First-principles data

At the HSE06 level, RuCu2Al4 (Cmmm, No. 65) shows an average volume per atom of 14.4 Å3/atom.
According to PBEsol, CsLaCdSe3 (Cmcm, No. 63) has an average volume per atom of 32.9 Å3/atom.
At the r²SCAN+rVV10 level, WOBrCl3 (P1) shows an average volume per atom of 23.9 Å3/atom.
According to SCAN, Pb3Bi4 (P-43m, No. 215) (at 2 GPa) has an average volume per atom of 36.6 Å3/atom.